r2SCAN run on Ga3PSe3 (space group Pmn21, No. 31), temperature: 300 K finished: median mean free path of heat-carrying phonons = 65 nm, median v_g of heat-carrying phonons = 1.9 km s⁻¹, median heat-carrier lifetime = 33 ps
HSE06 + spin-orbit coupling run on ScNbO4 (space group Pnc2, No. 30), conduction-band electrons finished: S at carrier concentration 1e+18 cm⁻³ and T = 900 K = -825 uV/K, S at carrier concentration 1e+19 cm⁻³ and T = 900 K = -627 uV/K, S at carrier concentration 1e+20 cm⁻³ and T = 900 K = -429 uV/K, S at carrier concentration 1e+21 cm⁻³ and T = 900 K = -233 uV/K